First-principles data

The Va_N–S_N pair in GaN (charge +1, spin 1/2, about C1 symmetry, nucleus: Ga with 3 N at 1.93 to 1.98 Å, 3.09 Å from the atom with the most spin) was studied in DD-PBE0 on HSE06 geometries, where its ⁶⁹Ga quadrupole coupling constant equals 33.6 MHz and its atomic spin population (Voronoi partitioning) equals 0.162 electrons. Within r2SCAN on HSE06 geometries, the Li_i–Zn_Ga pair in β-Ga2O3 (space group #12) (charge +2, spin 1, on the Ga site with 4 O at a mean 1.84 Å, about Cs symmetry, nucleus: Ga with 4 O at 1.82 to 1.89 Å, 1.89 Å from the atom with the most spin, mean of 2 alike) is found to have a ⁶⁹Ga quadrupole coupling constant of 22.1 MHz and an atomic spin population (Voronoi partitioning) of -0.006 electrons.